Simulation summary

[PBE] Mg5S3Se2 [R3m, no. 160]: a-axis lattice constant = 4.111 Å, c-axis lattice parameter = 50.29 Å, density = 2.542 g/cm3, average nearest-neighbor distance ⟨d_NN⟩ = 2.490 Å, minimum nearest-neighbour distance = 2.467 Å
[PBEsol] CoCu2 [I4/mmm, no. 139]: a-axis lattice constant = 2.452 Å, c-axis lattice parameter = 11.02 Å, density = 9.329 g/cm3, average nearest-neighbor distance ⟨d_NN⟩ = 2.452 Å, minimum nearest-neighbour distance = 2.452 Å
[LDA] GaBAsSb [R3m, no. 160]: a-axis lattice constant = 3.808 Å, c-axis lattice parameter = 18.92 Å
[LDA] cristobalite SiO2 [P41212, no. 92], F substitutional on O, 6.25% F doping: a-axis lattice constant = 4.940 Å, c-axis lattice parameter = 7.231 Å, average distance from the dopant site to its 2 nearest neighbors = 2.095 Å, volume change per atom = 6.592 %
[PBEsol] wurtzite CdS [P63mc], Te substituting for S, 1 in 24: a-axis lattice constant = 4.142 Å, c-axis lattice parameter = 6.743 Å, average distance from the dopant site to its 4 nearest neighbors = 2.755 Å, volume change per atom = 1.365 %
[PBE] WGe2 [I4/mmm, no. 139], Al substitutional on Ge, 1/18 substitution: a-axis lattice constant = 3.342 Å, c-axis lattice parameter = 8.285 Å, average distance from the dopant site to its 10 nearest neighbors = 2.741 Å, volume change per atom = -0.264 %
[PBEsol] GeSb2Se4 [R-3m, no. 166]: a-axis lattice constant = 3.869 Å, c-axis lattice parameter = 38.01 Å, density = 6.392 g/cm3, average nearest-neighbor distance ⟨d_NN⟩ = 2.754 Å, minimum nearest-neighbour distance = 2.687 Å
[PBEsol] Al2Co [P-3m1]: a-axis lattice constant = 2.760 Å, c-axis lattice parameter = 6.057 Å, density = 4.691 g/cm3, average nearest-neighbor distance ⟨d_NN⟩ = 2.428 Å, mean nearest-neighbour (NN) distance of cobalt for a coordination number of 6 = 2.428 Å
[PBE] smithsonite (ZnCO3) [R-3c, no. 167], Au substitutional on Zn, 1/6 substitution: a-axis lattice constant = 4.744 Å, c-axis lattice parameter = 15.63 Å, average distance from the dopant site to its 6 nearest neighbors = 2.338 Å, volume change per atom = 4.528 %
[PBE] AlN [Fm-3m, no. 225]: a-axis lattice constant = 4.076 Å [measured: a = 4.05 Å (rock-salt)]
[PBEsol] TiO [P63/mmc, no. 194], Nb substitutional on Ti, 1/18 substitution: a-axis lattice constant = 2.751 Å, c-axis lattice parameter = 5.750 Å, average distance from the dopant site to its 6 nearest neighbors = 2.184 Å, volume change per atom = 0.780 %
[PBE] Ga5N2P2As [R3m], Mg substituting for Ga (site 4 of 5), 6.67% Mg: a-axis lattice constant = 3.641 Å, c-axis lattice parameter = 46.01 Å, mean nearest-neighbor distance d_NN of the dopant site = 1.984 Å, volume change per atom = -0.240 %
[r²SCAN] Si2GeSn [P3m1]: a-axis lattice constant = 4.072 Å, c-axis lattice parameter = 6.745 Å, density = 4.243 g/cm3, average nearest-neighbor distance ⟨d_NN⟩ = 2.461 Å, closest contact distance among atoms other than hydrogen = 2.417 Å
[PBEsol] Fe2InSb [P-6m2, no. 187]: a-axis lattice constant = 5.234 Å, c-axis lattice parameter = 8.754 Å
[r2SCAN+D3(BJ)] ZrMoS4 [P-6m2]: a-axis lattice constant = 3.361 Å, c-axis lattice parameter = 12.28 Å
[rev-vdW-DF2] GeBiSbSe4 [R3m, no. 160]: a-axis lattice constant = 4.065 Å, c-axis lattice parameter = 39.00 Å, density = 6.420 g/cm3, average nearest-neighbor distance ⟨d_NN⟩ = 2.824 Å, mean layer spacing = 13.00 Å